{"compound": "NaNbTe2", "space_group": "R3m", "method": "derived from G0W0 from r2SCAN", "calculated QP gap at the G0W0 level [eV]": 0.79}
{"compound": "triclinic TeSe", "space_group": "P1", "lab value": "Se0.5Te0.5 (alloy, P3121): optical gap 0.75 eV (approximate, nominal composition, optical absorption)", "method": "derived from G0W0 from r2SCAN", "calculated QP gap at the G0W0 level [eV]": 1.02}
{"compound": "trigonal Y2CaGeCl4", "space_group": "P-3m1", "system": "gap: G0W0, wavelength: 1064, thickness: 500", "method": "derived from G0W0 from r2SCAN", "calculated QP gap at the G0W0 level [eV]": 0.93}